Computed values

r²SCAN+D3(BJ) run on TeSe3O8 (Pm, no. 6) finished: onset of the high-absorption region (α ≥ 10/μm) = 4.334 eV, reflectance at 589 nm = 14.19 %, 589 nm refractive index = 2.209, k (589 nm) = 0.000, 193 nm refractive index = 2.206, k (193 nm) = 1.486
DFT-PBEsol run on β-beryllia, +1% biaxial strain parallel to (100) finished: onset of the high-absorption region (α ≥ 10/μm) = 7.675 eV, reflectance at 589 nm = 7.535 %, 589 nm refractive index = 1.757, k (589 nm) = 0.000, 193 nm refractive index = 1.962, k (193 nm) = 0.000; vs observed: unstrained BeO (bromellite (wurtzite type), P63mc): refractive index = 1.719 (at 589 nm)
hybrid DFT (HSE06) run on AgGaSeSO8 (Cm, no. 8) finished: onset of the high-absorption region (α ≥ 10/μm) = 6.430 eV, reflectance at 589 nm = 7.161 %, 589 nm refractive index = 1.731, k (589 nm) = 0.000, 193 nm refractive index = 2.047, k (193 nm) = 0.145
DFT (r2SCAN) run on RhSnTe (P21/c, no. 14) finished: onset of the high-absorption region (α ≥ 10/μm) = 0.983 eV, reflectance at 589 nm = 50.31 %, 589 nm refractive index = 4.641, k (589 nm) = 2.353, 193 nm refractive index = 1.251, k (193 nm) = 2.236